Relaxed structures from a DFT study of SiH3 adsorbed on Si-terminated tetragonal MoSi2(112) precovered with 9.7 F per nm²

They can include metastable forms and reference structures, such as a clean host or a free molecule. Learned potentials proposed many of the starting structures, and made any amorphous part.

A slab (F12H3Mo24Si61), relaxed in rev-vdW-DF2 with the first 48 atoms held:
100
Lattice="12.8556 0 0 -3.222 9.6417 0 0 0 25" pbc="T T F"
Si 3.178 3.18 6
Si 9.606 3.18 6
Si -0.039 6.394 6
Si 6.389 6.394 6
Si 3.172 9.608 6
Si 9.6 9.608 6
Si 5.609 2.397 6.673
Si 12.036 2.397 6.673
Si 2.392 5.611 6.673
Si 8.82 5.611 6.673
Si -0.825 8.825 6.673
Si 5.603 8.825 6.673
Mo 1.581 1.583 7.321
Mo 8.009 1.583 7.321
Mo 4.793 4.797 7.321
Mo 11.22 4.797 7.321
Mo 1.576 8.011 7.321
Mo 8.004 8.011 7.321
Si 3.982 0.769 7.968
Si 10.41 0.769 7.968
Si 0.765 3.983 7.968
Si 7.193 3.983 7.968
Si 3.977 7.197 7.968
Si 10.404 7.197 7.968
Si 3.196 3.199 8.641
Si 9.624 3.199 8.641
Si -0.02 6.413 8.641
Si 6.407 6.413 8.641
Si 3.191 9.627 8.641
Si 9.619 9.627 8.641
Mo 5.597 2.385 9.289
Mo 12.024 2.385 9.289
Mo 2.38 5.599 9.289
Mo 8.808 5.599 9.289
Mo -0.836 8.813 9.289
Mo 5.591 8.813 9.289
Si 1.57 1.571 9.937
Si 7.997 1.571 9.937
Si 4.781 4.785 9.937
Si 11.209 4.785 9.937
Si 1.564 7.999 9.937
Si 7.992 7.999 9.937
Si 4 0.787 10.609
Si 10.428 0.787 10.609
Si 0.784 4.001 10.609
Si 7.212 4.001 10.609
Si 3.995 7.215 10.609
Si 10.423 7.215 10.609
Mo 3.203 3.2 11.249
Mo 9.609 3.169 11.215
Mo 6.384 6.401 11.224
Mo 9.603 9.601 11.222
Mo -0.024 6.413 11.285
Mo 3.18 9.63 11.252
Si 5.617 2.395 11.907
Si 2.381 5.618 11.879
Si 5.596 8.821 11.861
Si 12.063 2.323 11.99
Si 8.802 5.594 11.96
Si -0.897 8.837 12.041
Si 1.628 1.631 12.506
Si 7.99 7.981 12.545
Si 11.142 4.697 12.644
Si 1.605 8.061 12.575
Si 8.002 1.58 12.747
Si 4.803 4.793 12.748
Mo 4.024 0.834 13.136
Mo 3.987 7.224 13.129
Mo 10.418 0.774 13.176
Mo 0.855 4.014 13.154
Mo 7.212 4.008 13.162
Mo -2.422 7.257 13.279
Si 3.216 3.138 13.811
Si 9.599 3.199 13.779
Si -0.211 6.125 13.767
Si 6.364 6.438 13.782
Si 3.121 9.583 13.832
Si 2.707 5.483 14.461
Si 5.539 8.98 14.487
Si 8.913 8.989 14.512
Si 5.7 2.457 14.552
Si 11.588 1.892 15.033
F -0.191 3.179 15.036
F 2.89 0.149 15.059
F 9.411 6.005 15.168
Si -1.044 8.281 15.157
F 0.163 0.802 15.355
Si 8.131 4.927 15.366
F 0.411 7.512 15.496
F 8.404 8.434 15.938
F 2.583 5.45 16.074
F 5.457 8.903 16.096
F 8.758 3.888 16.439
F 7.162 5.751 16.369
F 11.077 1.975 16.538
F -1.667 8.308 16.624
Si 5.529 2.23 16.904
H 4.391 1.319 17.224
H 6.817 1.655 17.387
H 5.298 3.587 17.478

A slab (F12H3Mo24Si61), relaxed in rev-vdW-DF2 with the first 48 atoms held:
100
Lattice="12.8556 0 0 -3.222 9.6417 0 0 0 25" pbc="T T F"
Si 3.178 3.18 6
Si 9.606 3.18 6
Si -0.039 6.394 6
Si 6.389 6.394 6
Si 3.172 9.608 6
Si 9.6 9.608 6
Si 5.609 2.397 6.673
Si 12.036 2.397 6.673
Si 2.392 5.611 6.673
Si 8.82 5.611 6.673
Si -0.825 8.825 6.673
Si 5.603 8.825 6.673
Mo 1.581 1.583 7.321
Mo 8.009 1.583 7.321
Mo 4.793 4.797 7.321
Mo 11.22 4.797 7.321
Mo 1.576 8.011 7.321
Mo 8.004 8.011 7.321
Si 3.982 0.769 7.968
Si 10.41 0.769 7.968
Si 0.765 3.983 7.968
Si 7.193 3.983 7.968
Si 3.977 7.197 7.968
Si 10.404 7.197 7.968
Si 3.196 3.199 8.641
Si 9.624 3.199 8.641
Si -0.02 6.413 8.641
Si 6.407 6.413 8.641
Si 3.191 9.627 8.641
Si 9.619 9.627 8.641
Mo 5.597 2.385 9.289
Mo 12.024 2.385 9.289
Mo 2.38 5.599 9.289
Mo 8.808 5.599 9.289
Mo -0.836 8.813 9.289
Mo 5.591 8.813 9.289
Si 1.57 1.571 9.937
Si 7.997 1.571 9.937
Si 4.781 4.785 9.937
Si 11.209 4.785 9.937
Si 1.564 7.999 9.937
Si 7.992 7.999 9.937
Si 4 0.787 10.609
Si 10.428 0.787 10.609
Si 0.784 4.001 10.609
Si 7.212 4.001 10.609
Si 3.995 7.215 10.609
Si 10.423 7.215 10.609
Mo 3.202 3.202 11.241
Mo 9.61 3.186 11.228
Mo -0.035 6.386 11.213
Mo 6.371 6.404 11.233
Mo 3.173 9.597 11.246
Mo 9.63 9.616 11.269
Si 5.635 2.37 11.87
Si 2.37 5.643 11.869
Si 5.565 8.847 11.872
Si 12.046 2.393 11.954
Si 8.827 5.596 11.961
Si -0.844 8.796 12.014
Si 1.645 1.63 12.498
Si 7.982 7.945 12.624
Si 4.78 4.778 12.717
Si 11.236 4.803 12.654
Si 1.555 7.996 12.71
Si 8.009 1.544 12.861
Mo 10.458 0.792 13.112
Mo 0.834 4.023 13.14
Mo 4.052 0.801 13.159
Mo 7.2 4.023 13.18
Mo -2.409 7.25 13.239
Mo 3.992 7.231 13.241
Si 3.168 3.07 13.791
Si 9.581 3.312 13.751
Si -0.006 6.322 13.754
Si 6.38 6.354 13.784
Si 9.455 9.491 13.845
Si 3.171 9.633 13.895
Si 2.739 5.358 14.429
Si 6.137 8.637 14.448
Si 5.691 2.486 14.48
F 0.698 0.84 14.872
Si 11.285 2.135 14.96
F -0.26 3.188 15.013
F 9.286 6.075 15.218
F -0.156 9.357 15.193
Si 8.074 4.924 15.409
Si -1.267 8.122 15.399
Si 3.204 7.847 15.662
H 3.1 9.465 15.672
F 5.59 2.391 16.094
F 2.71 5.194 16.056
H 1.798 7.633 16.07
F 6.153 8.724 16.061
F -0.406 7.049 16.276
F 7.048 5.717 16.386
F 11.087 1.928 16.523
F 8.738 3.919 16.482
F -2.238 8.621 16.574
H 4.149 7.676 16.793

A slab (F12H3Mo24Si61), relaxed in rev-vdW-DF2 with the first 48 atoms held:
100
Lattice="12.8556 0 0 -3.222 9.6417 0 0 0 25" pbc="T T F"
Si 3.178 3.18 6
Si 9.606 3.18 6
Si -0.039 6.394 6
Si 6.389 6.394 6
Si 3.172 9.608 6
Si 9.6 9.608 6
Si 5.609 2.397 6.673
Si 12.036 2.397 6.673
Si 2.392 5.611 6.673
Si 8.82 5.611 6.673
Si -0.825 8.825 6.673
Si 5.603 8.825 6.673
Mo 1.581 1.583 7.321
Mo 8.009 1.583 7.321
Mo 4.793 4.797 7.321
Mo 11.22 4.797 7.321
Mo 1.576 8.011 7.321
Mo 8.004 8.011 7.321
Si 3.982 0.769 7.968
Si 10.41 0.769 7.968
Si 0.765 3.983 7.968
Si 7.193 3.983 7.968
Si 3.977 7.197 7.968
Si 10.404 7.197 7.968
Si 3.196 3.199 8.641
Si 9.624 3.199 8.641
Si -0.02 6.413 8.641
Si 6.407 6.413 8.641
Si 3.191 9.627 8.641
Si 9.619 9.627 8.641
Mo 5.597 2.385 9.289
Mo 12.024 2.385 9.289
Mo 2.38 5.599 9.289
Mo 8.808 5.599 9.289
Mo -0.836 8.813 9.289
Mo 5.591 8.813 9.289
Si 1.57 1.571 9.937
Si 7.997 1.571 9.937
Si 4.781 4.785 9.937
Si 11.209 4.785 9.937
Si 1.564 7.999 9.937
Si 7.992 7.999 9.937
Si 4 0.787 10.609
Si 10.428 0.787 10.609
Si 0.784 4.001 10.609
Si 7.212 4.001 10.609
Si 3.995 7.215 10.609
Si 10.423 7.215 10.609
Mo 3.193 3.193 11.232
Mo 9.613 3.182 11.22
Mo 6.36 6.397 11.238
Mo -0.036 6.398 11.262
Mo 3.198 9.614 11.299
Mo 9.63 9.614 11.291
Si 5.643 2.359 11.892
Si 2.368 5.625 11.879
Si 8.817 5.578 11.948
Si 5.55 8.832 11.934
Si 12.04 2.408 11.968
Si -0.845 8.802 11.996
Si 1.622 1.599 12.499
Si 8.089 1.633 12.579
Si 7.97 7.938 12.62
Si 1.536 7.984 12.634
Si 4.769 4.766 12.693
Si 11.233 4.803 12.675
Mo 4.067 0.82 13.145
Mo 10.471 0.783 13.11
Mo 0.84 4.01 13.146
Mo 7.196 4.029 13.175
Mo 10.391 7.235 13.181
Mo 3.964 7.199 13.263
Si 3.122 3.033 13.75
Si 9.567 3.275 13.757
Si 0.081 6.306 13.832
Si 6.368 6.351 13.789
Si 9.444 9.452 13.895
Si 3.026 9.5 13.997
Si 5.521 2.692 14.489
Si 2.841 5.262 14.463
Si 6.202 8.616 14.494
Si -0.985 8.108 14.928
F 7.33 0.734 14.95
Si 11.271 2.108 14.97
F -0.235 3.105 15.039
F 9.307 6.122 15.142
F -0.064 9.494 15.072
F 0.562 0.562 15.191
Si 8.112 4.949 15.379
H 2.38 9.111 15.634
Si 3.032 7.669 15.69
F 5.372 2.596 16.094
F 2.98 4.971 16.07
H 1.727 7.078 16.116
F 6.21 8.62 16.105
F 7.103 5.743 16.372
F 11.032 1.919 16.53
F 8.826 3.988 16.461
F -1.223 7.808 16.479
H 3.976 7.786 16.829

A slab (F12H3Mo24Si61), relaxed in rev-vdW-DF2 with the first 48 atoms held:
100
Lattice="12.8556 0 0 -3.222 9.6417 0 0 0 25" pbc="T T F"
Si 3.178 3.18 6
Si 9.606 3.18 6
Si -0.039 6.394 6
Si 6.389 6.394 6
Si 3.172 9.608 6
Si 9.6 9.608 6
Si 5.609 2.397 6.673
Si 12.036 2.397 6.673
Si 2.392 5.611 6.673
Si 8.82 5.611 6.673
Si -0.825 8.825 6.673
Si 5.603 8.825 6.673
Mo 1.581 1.583 7.321
Mo 8.009 1.583 7.321
Mo 4.793 4.797 7.321
Mo 11.22 4.797 7.321
Mo 1.576 8.011 7.321
Mo 8.004 8.011 7.321
Si 3.982 0.769 7.968
Si 10.41 0.769 7.968
Si 0.765 3.983 7.968
Si 7.193 3.983 7.968
Si 3.977 7.197 7.968
Si 10.404 7.197 7.968
Si 3.196 3.199 8.641
Si 9.624 3.199 8.641
Si -0.02 6.413 8.641
Si 6.407 6.413 8.641
Si 3.191 9.627 8.641
Si 9.619 9.627 8.641
Mo 5.597 2.385 9.289
Mo 12.024 2.385 9.289
Mo 2.38 5.599 9.289
Mo 8.808 5.599 9.289
Mo -0.836 8.813 9.289
Mo 5.591 8.813 9.289
Si 1.57 1.571 9.937
Si 7.997 1.571 9.937
Si 4.781 4.785 9.937
Si 11.209 4.785 9.937
Si 1.564 7.999 9.937
Si 7.992 7.999 9.937
Si 4 0.787 10.609
Si 10.428 0.787 10.609
Si 0.784 4.001 10.609
Si 7.212 4.001 10.609
Si 3.995 7.215 10.609
Si 10.423 7.215 10.609
Mo 9.605 3.173 11.232
Mo -0.044 6.379 11.202
Mo 6.385 6.403 11.216
Mo 3.197 3.204 11.257
Mo 3.177 9.619 11.256
Mo 9.623 9.618 11.276
Si 5.608 2.402 11.911
Si 2.388 5.618 11.94
Si 5.583 8.823 11.86
Si 12.03 2.375 11.965
Si 8.822 5.606 11.962
Si -0.841 8.805 12
Si 1.649 1.643 12.518
Si 11.234 4.808 12.647
Si 8.013 1.593 12.746
Si 4.789 4.823 12.683
Si 7.968 7.948 12.662
Si 1.551 7.99 12.738
Mo 4.021 0.813 13.146
Mo 10.427 0.768 13.132
Mo 0.798 4.02 13.147
Mo 4.028 7.257 13.141
Mo 7.208 4.024 13.164
Mo -2.396 7.252 13.245
Si 0.025 6.375 13.726
Si 3.285 3.139 13.828
Si 9.578 3.328 13.754
Si 6.38 6.391 13.758
Si 3.178 9.598 13.805
Si 9.444 9.487 13.86
Si 5.772 2.359 14.547
Si 5.827 8.773 14.471
F 0.644 0.808 14.943
Si 2.168 5.02 14.916
Si 11.231 2.098 14.984
F -0.316 3.151 15.023
F 3.155 6.349 15.1
F -0.138 9.462 15.131
F 9.309 6.082 15.217
Si 8.064 4.967 15.386
Si -1.145 8.139 15.363
F 5.692 8.721 16.08
F -0.112 7.189 16.209
F 7.057 5.788 16.365
F 11.015 1.919 16.549
F 8.675 3.943 16.481
F 1.886 4.707 16.456
F -2.103 8.541 16.584
Si 5.572 2.178 16.902
H 4.422 1.283 17.221
H 6.85 1.595 17.404
H 5.353 3.542 17.462

A slab (F12H3Mo24Si61), relaxed in rev-vdW-DF2 with the first 48 atoms held:
100
Lattice="12.8556 0 0 -3.222 9.6417 0 0 0 25" pbc="T T F"
Si 3.178 3.18 6
Si 9.606 3.18 6
Si -0.039 6.394 6
Si 6.389 6.394 6
Si 3.172 9.608 6
Si 9.6 9.608 6
Si 5.609 2.397 6.673
Si 12.036 2.397 6.673
Si 2.392 5.611 6.673
Si 8.82 5.611 6.673
Si -0.825 8.825 6.673
Si 5.603 8.825 6.673
Mo 1.581 1.583 7.321
Mo 8.009 1.583 7.321
Mo 4.793 4.797 7.321
Mo 11.22 4.797 7.321
Mo 1.576 8.011 7.321
Mo 8.004 8.011 7.321
Si 3.982 0.769 7.968
Si 10.41 0.769 7.968
Si 0.765 3.983 7.968
Si 7.193 3.983 7.968
Si 3.977 7.197 7.968
Si 10.404 7.197 7.968
Si 3.196 3.199 8.641
Si 9.624 3.199 8.641
Si -0.02 6.413 8.641
Si 6.407 6.413 8.641
Si 3.191 9.627 8.641
Si 9.619 9.627 8.641
Mo 5.597 2.385 9.289
Mo 12.024 2.385 9.289
Mo 2.38 5.599 9.289
Mo 8.808 5.599 9.289
Mo -0.836 8.813 9.289
Mo 5.591 8.813 9.289
Si 1.57 1.571 9.937
Si 7.997 1.571 9.937
Si 4.781 4.785 9.937
Si 11.209 4.785 9.937
Si 1.564 7.999 9.937
Si 7.992 7.999 9.937
Si 4 0.787 10.609
Si 10.428 0.787 10.609
Si 0.784 4.001 10.609
Si 7.212 4.001 10.609
Si 3.995 7.215 10.609
Si 10.423 7.215 10.609
Mo 9.599 3.171 11.23
Mo -0.042 6.397 11.213
Mo 6.389 6.397 11.219
Mo 3.179 9.617 11.248
Mo 3.215 3.212 11.309
Mo 9.625 9.624 11.281
Si 5.597 8.828 11.849
Si 5.602 2.401 11.886
Si 2.405 5.603 11.859
Si 12.037 2.391 11.972
Si 8.815 5.607 11.963
Si -0.855 8.819 12.019
Si 1.651 1.644 12.532
Si 11.222 4.788 12.645
Si 1.538 8.008 12.713
Si 7.955 7.953 12.651
Si 8.015 1.563 12.759
Si 4.774 4.796 12.758
Mo 10.43 0.776 13.13
Mo 0.809 4.048 13.119
Mo 4.002 7.228 13.104
Mo 4.059 0.8 13.152
Mo 7.212 4.019 13.174
Mo -2.421 7.252 13.245
Si -0.083 6.349 13.723
Si 9.582 3.318 13.754
Si 6.34 6.387 13.774
Si 3.199 9.526 13.815
Si 9.431 9.488 13.857
Si 3.055 3.065 13.98
Si 2.236 5.97 14.406
Si 5.932 2.268 14.454
Si 5.8 8.767 14.469
F 0.65 0.829 14.919
Si 11.276 2.122 14.969
F -0.285 3.193 15.022
F 9.295 6.11 15.182
F -0.151 9.386 15.162
Si 8.075 4.961 15.391
Si -1.238 8.136 15.394
F 2.277 5.969 16.023
F 5.935 2.179 16.076
F 5.686 8.747 16.076
F -0.321 7.102 16.252
Si 3.083 3.12 16.408
F 7.071 5.769 16.376
F 11.071 1.927 16.534
F 8.761 3.974 16.468
F -2.199 8.611 16.586
H 3.392 1.726 16.82
H 1.698 3.491 16.801
H 4.101 4.094 16.882
